First-principles data

Compound  Symmetry  Case  Functional  Result  measured
ordered Hf0.5Zr0.25Ti0.25S2  I-4  -  DFT (PBEsol)  ρ 5.290 g/cm^3; mean nearest-neighbour (NN) spacing 2.419 angstrom; unit-cell edge length a 6.110 angstrom; c 12.66 angstrom; first-shell ⟨d⟩ at the S site 2.482 angstrom  -
InPt5As  P4/mmm  -  DFT (PBE)  ρ 16.42 g/cm^3; mean nearest-neighbour (NN) spacing 2.636 angstrom; unit-cell edge length a 4.058 angstrom; c 7.155 angstrom; ⟨dNN⟩ (As site, 8-fold coordination) 2.543 angstrom  a = 3.997, c = 7.055 Å (tetragonal)
CrCuS2  P-3m1  -  DFT (PBE)  ρ 4.920 g/cm^3; mean nearest-neighbour (NN) spacing 2.454 angstrom; unit-cell edge length a 3.516 angstrom; c 5.665 angstrom; ⟨dNN⟩ (Cr site, 6-fold coordination) 2.433 angstrom  -
SiGe2N4  Pm  -  DFT (PBE)  ρ 4.544 g/cm^3; mean nearest-neighbour (NN) spacing 1.795 angstrom; unit-cell edge length a 7.957 angstrom; cell length b 3.047 angstrom; c 7.967 angstrom; cell angle beta (conventional cell) 119.8 degrees  -
NiAs-type PtBi  -  -  DFT (PBE)  ρ 14.18 g/cm^3; mean nearest-neighbour (NN) spacing 2.849 angstrom; unit-cell edge length a 4.429 angstrom; c 5.571 angstrom; ⟨dNN⟩ (Pt site, 8-fold coordination) 2.880 angstrom  a = 4.31, c = 5.49 Å (NiAs type)
R8 Ge  R-3  -  DFT (PBEsol)  ρ 5.883 g/cm^3; mean nearest-neighbour (NN) spacing 2.480 angstrom; unit-cell edge length a 9.851 angstrom; c 5.854 angstrom; ⟨dNN⟩ (Ge site, 4-fold coordination) 2.489 angstrom  Ge (Fd-3m): density = 5.3 g/cm³ (grey-white form)
Ge2Zn2SeTe3  P4/mmm  -  DFT (PBE)  ρ 6.259 g/cm^3; mean nearest-neighbour (NN) spacing 2.787 angstrom; unit-cell edge length a 4.127 angstrom; c 11.49 angstrom; ⟨dNN⟩ (Zn site, 6-fold coordination) 2.903 angstrom  -
Al2Ga2NAs3  P-4m2  -  DFT (PBEsol)  ρ 4.780 g/cm^3; mean nearest-neighbour (NN) spacing 2.269 angstrom; unit-cell edge length a 3.813 angstrom; c 10.33 angstrom; ⟨dNN⟩ (N site, 4-fold coordination) 2.047 angstrom  -
Rh3ZrB2  P6/mmm  -  DFT (PBE)  ρ 9.147 g/cm^3; mean nearest-neighbour (NN) spacing 2.326 angstrom; unit-cell edge length a 5.374 angstrom; c 3.060 angstrom; ⟨dNN⟩ (Rh site, 4-fold coordination) 2.179 angstrom  -
Bi2In3K3  P-6m2  -  r2SCAN meta-GGA  ρ 4.811 g/cm^3; mean nearest-neighbour (NN) spacing 3.309 angstrom; unit-cell edge length a 5.782 angstrom; c 10.49 angstrom; first-shell ⟨d⟩ at the In site 3.547 angstrom  -
In5NAs4  I-4m2  -  r2SCAN meta-GGA  ρ 5.809 g/cm^3; mean nearest-neighbour (NN) spacing 2.521 angstrom; unit-cell edge length a 4.180 angstrom; c 29.05 angstrom; ⟨dNN⟩ (N site, 4-fold coordination) 2.306 angstrom  -
HfO2  Pbcn  -  DFT (PBEsol)  ρ 9.691 g/cm^3; mean nearest-neighbour (NN) spacing 2.028 angstrom; unit-cell edge length a 4.882 angstrom; cell length b 5.697 angstrom; c 5.188 angstrom; ⟨dNN⟩ (Hf site, 6-fold coordination) 2.081 angstrom  HfO2 (phase not stated): density = 10.108 g/cm³ (X-ray diffraction)
CoTe  P6_3/mmc  -  DFT (PBE)  ρ 8.838 g/cm^3; mean nearest-neighbour (NN) spacing 2.617 angstrom; unit-cell edge length a 3.909 angstrom; c 5.296 angstrom; ⟨dNN⟩ (Co site, 8-fold coordination) 2.625 angstrom  density = 8.77 g/cm³ (B8), a = 3.89, c = 5.36 Å (NiAs type)
MoZnSr2O6  Fm-3m  uniaxial strain ∥ [001]: +2%  DFT-LDA  ρ 6.014 g/cm^3; mean nearest-neighbour (NN) spacing 2.068 angstrom; minimum distance from O to its nearest neighbors 1.879 angstrom; longest center-to-vertex distance in the O coordination polyhedron 2.076 angstrom; mean transverse strain ε_trans -0.607 %  -
SbBN2  Cmm2  -  rev-vdW-DF2  ρ 5.236 g/cm^3; mean nearest-neighbour (NN) spacing 1.621 angstrom; unit-cell edge length a 2.806 angstrom; cell length b 6.190 angstrom; c 5.865 angstrom; ⟨dNN⟩ (Sb site, 3-fold coordination) 2.147 angstrom  -
Ta2TiC3  Cmcm  -  DFT (PBEsol)  ρ 11.59 g/cm^3; mean nearest-neighbour (NN) spacing 2.183 angstrom; unit-cell edge length a 4.396 angstrom; cell length b 13.20 angstrom; c 4.406 angstrom; ⟨dNN⟩ (Ti site, 6-fold coordination) 2.194 angstrom  -